Simulation summary

According to HISS, Be2Zn2STe3 in Pmm2 has a bulk modulus B0 of 63 GPa.
At the PET-OMat-S (machine-learned potential) level, AuSnSb2 in Cmmm shows a bulk modulus B0 of 54 GPa.